Computed values

DFT (r2SCAN) gives ordered Sn0.4Si0.6 (space group Cm) (ε_biax = -2% in the (001) plane) a strain energy of 9.071 meV/atom and a mean in-plane stress σ∥ (positive = tensile) of -2.799 GPa.
PET-MAD-S 1.6 (machine-learned potential) gives ordered Zn0.5Cd0.5Ga2Se4 (space group C2) a polycrystalline shear modulus in the Voigt-Reuss-Hill approximation of 23.54 GPa, a VRH-averaged elastic modulus E of 58.88 GPa, a Poisson's ratio νH in the Hill approximation of 0.251, a longitudinal acoustic velocity (polycrystalline average) of 3.716 km s⁻¹, a polycrystalline shear wave velocity of 2.143 km s⁻¹ and a Debye temperature from elastic constants of 241.7 K.
GLLB-SC predicts that a sheet of CdTiCl6 has a calculated band gap of 3.67 eV.
MACE-MPA-0 (machine-learned potential) predicts that Ti3Co3Cu2Al4 (space group C222) has a lowest ω_opt(Γ) (< 0 if imaginary) of -45.52 cm-1.
DFT (PBE) gives EuZn2PAs (space group P3m1) (+3.6% shear, axes [11-20] and [1-100]) (remark: doubtful) a DOS near EF (about ±0.2 eV) of 0.369 states/eV per atom and a spin polarization near the Fermi level of 83.81 %.
DFT (r2SCAN) gives a free-standing 2D crystal of titanous fluoride (TiF3) (strained -2% along both in-plane axes) an IP of 5.22 eV.
WC gives Se (space group C2/m) (remark: doubtful) a DOS near EF (about ±0.2 eV) of 0.176 states/eV per atom.
DFT-LDA predicts that Ti6IrAu (space group Pm-3) (uniaxial [001] strain of +3%) has a DOS near EF (about ±0.2 eV) of 1.249 states/eV per atom.